B3LYP-D4/C-PCM gives the first transition state in the aqueous cleavage of the Ta-N bond of TaO(OH)2-NHTaO(OH)2 (a cluster model of the oxidised surface of a nitride of Ta) by F⁻ (3 further explicit waters, etchant at 1 mol/L, a path on which the metal first binds the new group; at this point: Ta-F forms) a Ta–N distance to the leaving group of 2.243 Å, a magnitude of the unstable-mode frequency of 86 cm⁻¹, an interatomic distance r(Ta-F) for the developing bond of 2.818 Å and a ∠(incoming group···central atom–leaving group) of 89 °. B3LYP-D4/C-PCM gives the first intermediate in the aqueous cleavage of the Ta-N bond of TaO(OH)2-NHTaO(OH)2 (a cluster model of the oxidised surface of a nitride of Ta) by HF2⁻ (3 further explicit waters, etchant at 1 mol/L, a path on which the metal first binds the new group; at this point: with the bond whole and a new group other than water on the metal) a Ta–N distance to the leaving group of 2.260 Å, a Ta–F distance to the incoming group of 2.008 Å and a ∠(new bond, bond to LG) of 78 °. ωB97X-D3(BJ) gives the gas-phase ligand exchange TaH3Cp2 + SiH3N(CH3)2 → TaH2(N(CH3)2)Cp2 + SiH4 a length of the newly formed Ta–N bond in the first product of 2.09 Å, a Mayer bond index for the Ta-N bond formed in the first product of 0.94, a q<sub>Hirshfeld</sub>(Ta) in product 1 of 0.39 e, a r_Si–H (new bond in product 2) of 1.48 Å, a Mayer bond index for the Si-H bond formed in the second product of 0.96 and a Si Hirshfeld charge (product 2) of 0.29 e. ωB97X-D3(BJ) predicts that the product complex of the gas-phase protolysis Ta((CH3)3CN)(N(CH3)2)3 + CH3OH → Ta((CH3)3CN)(N(CH3)2)2(CH3O) + HN(CH3)2 (multiplicity: singlet) has a tantalum–nitrogen distance for the bond that the reaction cleaves of 2.40 Å, a Ta-N Mayer bond order (bond broken by the reaction) of 0.34, a hydrogen–oxygen distance for the bond that the reaction cleaves of 2.50 Å, a H-O Mayer bond order (bond broken by the reaction) of 0.00, a distance between the Ta and O atoms that become bonded in the reaction of 1.99 Å and a Mayer bond order of the Ta–O bond formed in the reaction of 0.91.